Computed values

3C-SiC in F-43m, La on Si's site, neutral, 1 unpaired electron, 1e20 defects/cm³
functional: PBEsol (partly with r2SCAN force constants) + T-matrix and Boltzmann transport
remark: the same calculation in r2SCAN missed its lab check; leaves out scattering by the defect's spin or reorientation; may not be converged in the phonon mesh; from a small supercell, whose images affect the defect strongly; sensitive to a small gap between the defect's levels
lattice thermal conductivity at 300 K (with only the defect's mass change): 183 W/(m K)
lattice thermal conductivity at 300 K (with only the defect's force-constant change): 158 W/(m K)

5-layer stack of WSe2 in AbA CaC BcB CbC BcB stacking, bottom-up stacking notation, uppercase anions
functional: HSE06 on r2SCAN+rVV10 geometries
remark: not checked against measurements
valence band maximum relative to the vacuum above (at Γ): -5.220 eV
share of the valence band maximum on layer 1 from the bottom: 12 %
share of the valence band maximum on layer 2 from the bottom: 38 %
share of the valence band maximum on layer 3 from the bottom: 32 %
share of the valence band maximum on layer 4 from the bottom: 15 %
share of the valence band maximum on layer 5 from the bottom: 2 %